Simulation summary

## tetragonal tungsten iron boride (W2FeB2) (P4/mbm)
Meep, on r2SCAN results
dense L/S contrast of the mask: 95.2 %
mask's best-focus shift between two pitches: 6.2 nm